Calculated properties

[r²SCAN+rVV10] vacuum-separated ZrO2 (-111) slab containing 6 cation layers and constructed from the monoclinic structure (space group P21/c), 2x1 slab supercell without adsorbates (remark: the same calculation in HSE06 missed its lab check; the k-mesh can miss a band edge): IP (bulk VBM, average of both sides) = 7.17 eV
[r²SCAN+rVV10] isolated slab with 8 metal-atom layers built from bulk antipolar Pbca HfO2 in the (011) orientation, indexed with a = 10.0 Å, b = 5.2 Å, c = 5.0 Å, coverage of 3 H2O per 72 Å² on each surface (remark: not checked against measurements; sensitive to the arrangement of H; the k-mesh can miss a band edge): ionization energy averaged over both surfaces = 6.83 eV, electron affinity χ (two-surface average) = 2.02 eV, calculated electronic band gap (counting any surface states) = 4.80 eV
[r²SCAN+rVV10] vacuum-separated Hf0.5Zr0.5O2 (010) slab containing 12 cation layers and constructed from the monoclinic structure (space group P21/c), Hf/Zr/Hf/Zr plane sequence, bare faces (remark: the same calculation in HSE06 missed its lab check; the k-mesh can miss a band edge): IP (bulk VBM, higher-vacuum-level side) = 8.17 eV, ionisation energy from the bulk band edge (face with the lower vacuum level) = 8.10 eV